Simulation summary

Calculations on Al₂Sr₂O₅ (C2/m, No. 12) with DFT (r2SCAN) yield a lowest zone-center optical phonon frequency (negative if imaginary) of 105.9 cm-1.

Calculations on BiSb3STe5 (Pm) (+1.2% uniaxial strain along [001]) with rVV10 (remark: doubtful: differences from other cells or methods may come from unequal k-meshes, smearings or other settings) yield a lowest zone-center optical phonon frequency (negative if imaginary) of 31.40 cm-1.

Calculations on AlPd₂Ta (P4/mmm, No. 123) (biaxially strained by +2% in the (001) plane, cell otherwise fixed) with DFT (r2SCAN) yield a lowest zone-center optical phonon frequency (negative if imaginary) of 106.7 cm-1.

Calculations on MgHfF6 (R-3) (on the lattice of MgTiF6) with hybrid DFT (HSE06) yield a lowest zone-center optical phonon frequency (negative if imaginary) of 76.47 cm-1.

With DFT-PBEsol, we obtain for SnSi3Ge4 (P3m1) a lowest zone-center optical phonon frequency (negative if imaginary) of 44.10 cm-1.

With PET-OMAD-S (machine-learned potential), we obtain for ZrTaHf2 (Fm-3m) a lowest zone-center optical phonon frequency (negative if imaginary) of 45.59 cm-1.

Calculations on AlFeCr₂ (Pmmm, No. 47) (biaxially strained by +2.4% in the (001) plane, cell otherwise fixed) with DFT (r2SCAN) yield a lowest zone-center optical phonon frequency (negative if imaginary) of 124.8 cm-1.

Calculations on CdNSe₃ (R3̄, No. 148) with r2SCAN+D3(BJ) yield a lowest zone-center optical phonon frequency (negative if imaginary) of 52.85 cm-1.

Calculations on CaF₂ (calcium fluoride) (Fm3̄m, No. 225) (applied [110]–[001] shear of +3.38%) with SevenNet-l3i5 (machine-learned potential) yield a lowest zone-center optical phonon frequency (negative if imaginary) of 201.2 cm-1.

With PET-OMat-S (machine-learned potential), we obtain for Ga₂In₂PSbAs₂ (Pm, No. 6) (same cell size and shape as In₂Al₂PSbAs₂) a lowest zone-center optical phonon frequency (negative if imaginary) of 49.75 cm-1.

With DFT (r2SCAN), we obtain for Al₆PSb₅ (Pmm2, No. 25) a lowest zone-center optical phonon frequency (negative if imaginary) of 52.67 cm-1, an isotropic average of the lattice thermal conductivity tensor at 300 K of 28.73 W/m-K and an isotropic average of the lattice thermal conductivity tensor at 300 K in the absence of isotopic disorder of 29.32 W/m-K.

With DFT-PBEsol, we obtain for SrZnIn2Sn (I4mm) a lowest zone-center optical phonon frequency (negative if imaginary) of 22.91 cm-1, a ρ_ab (phonon-limited, 300 K) of 25.82 μΩ·cm, a phonon-limited resistivity along the c axis at 300 K of 57.08 μΩ·cm, an electron-phonon coupling strength λ of 0.400 and an electron mean free path λ (300 K) of 9.112 nm.